First-principles data

Compound  Symmetry  Case  Functional  Remark  Result
a-In-Ga-Zn-O (In:Ga:Zn = 3:1:1) containing an O_i defect  -  site where the defect of charge 0 relaxes into a peroxide species, one O with Zn and Ga neighbors at 1.97 and 2.04 Å, its partner with In neighbors at 2.09 and 2.19 Å  HSE06 (relaxed in HSE06)  a learned potential made the glass; not checked against measurements, and a related check on crystals missed; one site in one model; includes a lasting rearrangement of the glass  (0/1−) level's depth below the conduction band minimum -0.25 eV; (1−/2−) level's depth below the conduction band minimum 1.26 eV; (1−/2−) level relative to the valence band maximum 0.97 eV
elementary step Ta(N(CH<sub>3</sub>)<sub>2</sub>)4(NH<sub>3</sub>)* → Ta(N(CH<sub>3</sub>)<sub>2</sub>)3(NH<sub>3</sub>)* + N(CH<sub>3</sub>)<sub>2</sub>* on the N-terminated ε-TaN(10-11) surface  -  -  optB88-vdW//rev-vdW-DF2  the same calculation in rev-vdW-DF2 missed its lab check  energy barrier for the surface reaction from the adsorbed initial state 0.31 eV
surface reaction AlCl₃I* → AlCl₂I* + Cl* over η2-CuAl(001) (Al/Cu termination, b < c < a setting)  -  -  harmonic transition-state theory on r2SCAN+rVV10//rev-vdW-DF2  the same calculation in rev-vdW-DF2 missed its lab check on barriers  log10 of the forward rate coefficient in s⁻¹ at 200 °C 12.3; log10 of the forward rate coefficient in s⁻¹ at 300 °C 12.3; log10 of the forward rate coefficient in s⁻¹ at 400 °C 12.3; log10 of the reverse reaction rate per site in s⁻¹ at unit coverages and 300 °C 10.2
H-saturated Si(100)-2×1 (two H per dimer, one on each Si)  -  reaction Si-H* + Ge2H6 → Si-GeH3* + GeH4 (ligand exchange on a hydrogen-ended surface; GeH3 = germyl), computational cell spanning 1.18 nm^2  r2SCAN+rVV10  -  final-state Ge–Si bond length (new bond) 2.83 angstrom
GaN(10-10) terminated by one F per surface Ga atom and one H per surface N atom  -  recoil ejection of H from the surface, one trajectory with 5.469 eV imparted along the outward normal to H lying 0.65 Å below the uppermost atom and held to the surface by 1 H-N bond, 0.99 nm² surface cell at 0 K  r2SCAN molecular dynamics  -  hydrogen height increase Δh at 1.79 fs 0.53 angstrom; hydrogen height increase Δh at 4.33 fs 1.05 angstrom; hydrogen height increase Δh at 8.36 fs 1.56 angstrom; hydrogen height increase Δh at 14.17 fs 2.07 angstrom; hydrogen height increase Δh at 21.49 fs 2.58 angstrom
Sr(C<sub>3</sub>H<sub>3</sub>O<sub>4</sub>)(H<sub>2</sub>O)<sub>6</sub>⁺ (aq)  -  dodecahedral, singlet, ligand bound by 2 carboxyl O, protonated at carboxyl O; ligand, in any protonation state: malonate  B3LYP-D4/C-PCM with no outer waters  -  maximum harmonic vibrational wavenumber 3850 cm-1
gas-phase reaction Si(CH3)2(N(CH3)2)2 + SiH3NHSiH3 → Si(CH3)2(N(CH3)2)(N(SiH3)2) + HN(CH3)2  -  second reactant: a molecular model of an imide bridge; surface modeled: silicon nitride  ωB97M-V//ωB97X-D3(BJ)  not checked against measurements  ΔG of reaction at 100 °C and 1 bar -17.6 kJ mol⁻¹; ΔG of reaction at 200 °C and 1 bar -17.5 kJ mol⁻¹; ΔG of reaction at 300 °C and 1 bar -17.4 kJ mol⁻¹; ΔG of reaction at 400 °C and 1 bar -17.5 kJ mol⁻¹
InAlP2 (P-4m2) with S on 3.12% of the P sites (6.8×10²⁰ cm⁻³)  -  ordered alloy, periodic array of neutral dopants, at the undoped r2SCAN lattice, no spin-orbit coupling  TASK on r2SCAN geometries  not checked against measurements; the band is ill-defined at some k-points; the sampled k-points may miss some valleys  height of the Fermi level above the conduction band bottom 0.142 eV
outward diffusion of N at the ferromagnetic Co(0001) surface  -  surface coverage of 4.2 N atoms per nm², 2 per supercell, most weakly adsorbed atom going from its most favorable site no deeper than 2.15 Å to its most favorable surface site, the rest left on the surface  r2SCAN+rVV10 on rescaled rev-vdW-DF2 geometries  not checked against measurements; a lower route may have been missed  E<sub>a</sub> (overall, without ZPE) 0.84 eV
In-Ga-Zn oxide (amorphous, 2:3:1 metal atomic ratio)  -  O atom (bonded to 2 In and 1 Ga at 1.81 to 2.18 Å), quenched structure 4, no defects  r2SCAN with semicore states  such values missed their lab check; a learned potential made the glass  C_Q(¹⁷O) 5.20 MHz
CF<sub>2</sub> on Ge(100)(2×1) with a single SH and a single H on each dimer, the SH groups aligned on one side of the row  -  coverage 0.78 per nm², reacted: CHF2 (with H from the surface, on Ge)  r2SCAN+rVV10  not checked against measurements; other products may be lower  reactive adsorption energy relative to the gas-phase molecule (negative = exothermic) -2.75 eV
a-In-Zn-O (cation ratio In:Zn = 1:2)  -  O atom (bonded to 4 Zn; 3.06 Å from the defect) at an O vacancy holding one H (charge +1; as H on metal; the missing O was bonded to 1 In and 3 Zn; nearest metals Zn at 1.9 Å, Zn at 1.9 Å, In at 2.4 Å, Zn at 2.8 Å and In at 3.0 Å)  r2SCAN  not checked against measurements; a learned potential made the glass; includes a lasting rearrangement of the glass; without the cell's charged background, about 0.2 eV higher per unit of positive charge; with the core hole its sign may differ  O 1s BE shift (initial state only) vs. mean O BE of the defect-free film 0.20 eV; O 1s binding energy shift without final-state effects, relative to the same atom in the absence of the defect -0.10 eV
an extra B atom in amorphous W39Si23N38  -  relaxed from the largest voids, mean over sites  r2SCAN  a learned potential made the glass  net atomic charge of B at its resting site from Bader analysis 0.52 e; volume assigned to boron at rest by Bader partitioning of the charge density 7.5 Å3; magnetic moment of B at rest (not at a saddle point) 0 μ_B; relaxed NN distance around B 1.44 angstrom
a-In-Ga-O (cation ratio In:Ga = 3:1)  -  O atom (neighbours Ga at 1.82 Å (which has 3 O), In at 2.19 Å (6 O), In at 2.24 Å (6 O), In at 2.56 Å (6 O); 2.87 Å from the defect) at an O vacancy (charge +1; the missing O was bonded to 2 In and 1 Ga; nearest metals Ga at 1.7 Å, In at 2.3 Å, In at 2.4 Å, In at 3.1 Å and Ga at 3.5 Å)  LAK on r2SCAN geometries  not checked against measurements; a learned potential made the glass; this form is never the stable one in HSE06  ¹⁷O Fermi contact term -36.7 MHz; smallest-magnitude ¹⁷O A-tensor principal component -23.6 MHz; oxygen-17 principal hyperfine parameter A of intermediate magnitude -23.8 MHz; ¹⁷O hyperfine coupling A<sub>zz</sub> (largest-magnitude principal value) -62.8 MHz
SiBr<sub>2</sub>I<sub>2</sub>* → SiBrI<sub>2</sub>* + Br* on Si-terminated ZrSi<sub>2</sub>(021) (c < a < b)  -  -  RPBE//rev-vdW-DF2  not checked against measurements  ΔE<sub>rxn</sub> (species adsorbed separately) -1.07 eV
alpha-calcium fluoride  -  He interstitial, minimum-energy geometry along the jump path  PBEsol  not checked against measurements  Ω<sub>rel</sub> at q = 0 2.4 Å3
aluminum nitride  -  complex formed by substitutional B on the Al site and substitutional Si on the Al site, charge -1, atom: B with 3 N at 1.66 to 1.68 Å and 2 Al at 2.19 to 2.21 Å, part of the defect  r2SCAN  -  B Bader charge q (ground state) 0.78 e
aqueous Si–H bond cleavage in Si(OH)<sub>3</sub>-H by H2O with the assistance of NH<sub>3</sub>  -  3 added explicit waters, c(etchant) = 1 mol/L, associative path instead of the lowest path located  ωB97M-V/C-PCM//B3LYP-D4  this method missed its lab check  largest free energy barrier at 25 °C measured from the reactants or any preceding minimum 85.1 kJ mol⁻¹
hfac ligand loss on Cu(111) (AlH<sub>2</sub>(hfac)* → AlH<sub>2</sub>* + hfac*)  -  hfac: hexafluoroacetylacetonate  harmonic transition-state theory on optB88-vdW//rev-vdW-DF2  the same calculation in rev-vdW-DF2 missed its lab check on barriers; a bond is so stretched that an adsorbate may be little more than its pieces; DFT didn't follow the whole path  log10 of the forward rate coefficient in s⁻¹ at 200 °C -4.1; log10 of the forward rate coefficient in s⁻¹ at 300 °C -0.9; log10 of the forward rate coefficient in s⁻¹ at 400 °C 1.3
4H-SiC  P63mc  Mg on Si's site next to interstitial F, on the quasi-cubic site of Si, net spin 2 μB at charge +1 and 1 μB at charge 0  HSE06  the spin is unsure; such energies were too low in their lab check  vertical PL energy, conduction band electron captured by the defect at q = +1 2.25 eV; E<sub>opt</sub> (vertical), electron photoionization to the conduction band from charge 0 3.00 eV; E<sub>em</sub>^vert (h⁺ capture, initial q = 0) 0.14 eV; E<sub>abs</sub> for hole photoemission to the valence band from q = +1 (vertical) 0.89 eV
pristine (001) facet of m-HfO<sub>2</sub>  -  B atom (bonded to 4 H and B; 1.5 Å above the adsorbate-free surface's top heavy atom) of intact adsorbed B2H6, at a coverage of 0.95/nm²  HSE06 ΔSCF on r2SCAN+rVV10 geometries  not checked against measurements; the surface is metastable, as it has a lower form; at best metastable, as a reacted form is lower; a bond of the surface opens  B 1s core-level shift (CLS) from the line of B with bonds to 4 H and to B in gas-phase B<sub>2</sub>H<sub>6</sub> 0.08 eV
beta-silicon nitride  -  complex formed by substitutional B on the Si site and a Si-on-N antisite defect, N site in a shell of 3 Si, mean radius 1.73 Å, charge states +1 and 0 with net moments of 1 μB and 0 μB respectively  DD-r2SCAN  the same atoms are lower as another defect; such values missed their lab check  relaxation energy in charge state +1, from the equilibrium geometry of charge state 0 1.02 eV; Huang–Rhys factor on the q = +1 potential energy surface, starting from the q = 0 structure 13; 1D effective phonon energy ħΩ, charge +1, +1/0 CCD 71 meV; relaxation energy in charge state 0, from the equilibrium geometry of charge state +1 1.17 eV; Huang–Rhys factor on the q = 0 potential energy surface, starting from the q = +1 structure 13; 1D effective phonon energy ħΩ, charge 0, +1/0 CCD 88 meV
gaseous AlH2(SiH3)  -  name: dihydrido(silyl)aluminium  binary-encounter-Bethe (BEB) theory on G0W0 levels//ωB97X-D3(BJ)  this method missed its lab check  peak electron-impact TICS 9.23 Å²
gaseous MgCp(CF3)⁺  -  doublet, cation of: (cyclopentadienyl)(trifluoromethyl)magnesium  ωB97X-D3(BJ)  -  Hirshfeld charge of the magnesium atom 0.69 e; Hirshfeld (stockholder) charge of coordinated cyclopentadienyl 0.61 e; Hirshfeld charge of the trifluoromethyl group -0.30 e; Hirshfeld spin population on the Mg atom 0.07; Hirshfeld spin population of the cyclopentadienyl (Cp) group 0.94; Hirshfeld-integrated spin density ρ<sub>s</sub> on the trifluoromethyl group 0.00
H GB diffusion, Σ5 (001) twist boundary in fcc Ir  -  -  PBEsol  the same calculation in r2SCAN missed its lab check  interstitial H E<sub>m</sub> ∥ [310] 0.42 eV; interstitial H E<sub>m</sub> ∥ [-130] 0.41 eV
gadolinium-doped ZrO<sub>2</sub>, antipolar orthorhombic phase (Pbca), 12.5% of cation sites doped, 3.12% of oxygen sites vacant as compensation  -  epitaxial constraint: polar phase (111), biaxial strain 0%, orientation of lowest energy for this phase, 1 SQS, Zr<sub>28</sub>Gd<sub>4</sub>O<sub>62</sub>  r2SCAN+rVV10  -  V per cation 34.64 Å3; mean biaxial stress (tension positive) -0.2 GPa
In-Ga-Zn oxide (amorphous, 1:2:1 metal atomic ratio)  -  O atom (neighbours Ga at 1.86 Å (which has 4 O), Ga at 1.88 Å (4 O), Zn at 1.90 Å (3 O); 2.85 Å from the defect) at an O vacancy (charge +2; the missing O was bonded to 1 In, 1 Ga and 2 Zn; nearest metals Ga at 2.5 Å, In at 2.6 Å, Zn at 2.6 Å, Zn at 3.4 Å and Ga at 3.5 Å), spectral broadening 1 eV, measured ZnO peak used as the energy calibration standard  r2SCAN with half a core hole  not checked against measurements; a learned potential made the glass  peak absorption cross section at the oxygen K edge (1st peak out of 3) 1.11 Mb; O K-edge XAS peak cross-section (peak 2 of 3) 1.03 Mb; σ<sub>peak</sub> (O K-edge XAS, peak 3 of 3) 0.66 Mb
F-43m AlAs with [Zn_Al] = 1.4×10²¹ cm⁻³ (6.25% of Al sites)  -  neutral dopants arranged periodically, fixed undoped r2SCAN cell, without spin-orbit interaction  TASK on r2SCAN geometries  not checked against measurements  calculated host E<sub>g</sub> without dopants 2.451 eV
As<sub>2</sub>Se<sub>3</sub> glass  -  reaction As-Se + H2 → As-H + H-Se of one molecule with one As-Se bond, site selected as typical, As–Se distance 2.45 Å, first shell of 3 Se for the attacked As and 2 As for the leaving Se, As–Se–As = 85°  r2SCAN+rVV10  this method missed its lab check on reaction energies; a learned potential made the glass  G(products) − G(reactants) at 25 °C with each gas at 1 bar 0.88 eV; G(products) − G(reactants) at 400 °C with each gas at 1 bar 1.34 eV; G(products) − G(reactants) at 900 °C with each gas at 1 bar 1.94 eV
Al(CH<sub>2</sub>CHCH<sub>2</sub>)I<sub>2</sub>* → Al(CH<sub>2</sub>CHCH<sub>2</sub>)I* + I* on the Al-terminated Ni<sub>2</sub>Al<sub>3</sub>(10-11) surface  -  -  RPBE//rev-vdW-DF2  -  energy barrier for the surface reaction from the adsorbed initial state 0.32 eV; energy of the activated complex relative to the reactant in the gas phase -1.66 eV
unpassivated a-InGaZnO<sub>4</sub> surface  -  reaction N2H4 → NHNH2* + H* (dissociative adsorption), computational cell spanning 1.16 nm^2  r2SCAN+rVV10  one patch of a glass that a learned potential made; charges from the smooth valence density  net Bader charge of the reacting In at the TS 1.84 e; net Bader charge of the reacting O at the TS -1.24 e; net Bader charge of the reacting N at the TS -0.89 e; net Bader charge of the reacting H at the TS 0.59 e
RhAl  Pm-3m  Sn migration by the vacancy mechanism, on Al's site, paired with a vacancy of Al, rich limits set by the pure elements or spontaneous vacancies, ignoring other compounds  optB86b-vdW on r2SCAN geometries  the same calculation in r2SCAN missed its lab check; diffusion in real samples may be far faster  activation energy of diffusion with equilibrium vacancies, Rh-rich 1.69 eV; activation energy of diffusion with equilibrium vacancies, Al-rich 3.42 eV